Calculated properties

We ran r2SCAN on Ga2NiTi6 in P-62m, no. 189 and found that its states at the Fermi level per eV per atom of its element (Ti 3d) is 0.64, its states at the Fermi level per eV per atom of its element (Ni 3d) is 0.20, its states at the Fermi level per eV per atom of its element (Ga 4s) is 0.007 and its states at the Fermi level per eV per atom of its element (Ga 4p) is 0.15.
We ran r2SCAN on Ba4Au2In in Cmmm and found that its reflectance (450 nm) is 37 %, its reflectance (550 nm) is 40 %, its reflectance (633 nm) is 52 % and its reflectance (650 nm) is 55 %.
We ran r2SCAN on ErPd2Si2 in I4/mmm, no. 139 and found that its permittivity at 633 nm (ε1) is -5.6 and its permittivity at 633 nm (ε2) is 12.
In experiments on K2SnBr6 (phase not stated), the bulk modulus is 12.5 GPa. We ran r2SCAN+rVV10 on monoclinic potassium hexabromostannate and found that its bulk modulus is 16 GPa.
We ran r2SCAN on BaGaIn2Sn in Imm2, no. 44 and found that its mean Bader basin volume (Ba) is 29.9 Å³, its mean Bader basin volume (In) is 28.7 Å³, its mean Bader basin volume (Ga) is 25.6 Å³ and its mean Bader basin volume (Sn) is 33.3 Å³.
When Cl6CuMn2 in C2/m, no. 12 is calculated with r2SCAN+U+rVV10, the nearest neighbours (Cu–Cl) is 2.25 Å and the nearest neighbours (Mn–Cl) is 2.46 Å.
We ran r2SCAN+U+rVV10 on C2H7FeO8P in P21/c and found that its electron effective mass is 20.00 electron masses.
We ran r2SCAN on In3Sc4Sn in Pmm2, no. 25 and found that its electrons per atom (filled shells, Sc 3d) is 1.8, its band centre from the Fermi level (filled shells, Sc 3d) is -1.31 eV, its electrons per atom (filled shells, In 5s) is 1.2, its band centre from the Fermi level (filled shells, In 5s) is -5.65 eV, its electrons per atom (filled shells, In 5p) is 2.6 and its band centre from the Fermi level (filled shells, In 5p) is -2.14 eV.
When I4RbY in C2/c, no. 15 is calculated with r2SCAN+rVV10, the mean Bader charge (Rb) is 0.85 e, the mean Bader charge (Y) is 1.98 e and the mean Bader charge (I) is -0.71 e.
When In2LaNi in Cmcm, no. 63 is calculated with r2SCAN (remark: metallic, and in good metals electrons carry most of the heat), the bulk over shear modulus is 2.54, the longitudinal sound speed is 3.75 km/s, the transverse sound speed is 1.91 km/s, the mean sound speed is 2.14 km/s, the Debye temperature is 225 K and the minimum lattice thermal conductivity is 0.53 W/(m K).
We ran r2SCAN on MnNa2Rh2Se6 in C2/m, no. 12 and found that its formation energy is -0.80 eV per atom.
When AgBi3 in Imm2, no. 44 is calculated with r2SCAN+rVV10, the unscreened plasma energy of free electrons is 6.07 eV, the least unscreened plasma energy over polarisations is 4.92 eV, the lowest plasmon is 12.11 eV, the plasmonic quality −ε1/ε2 at 633 nm is 0.61, the sunlight absorbed by an opaque piece is 28 % and the daylight through a 10 nm film is 17 %.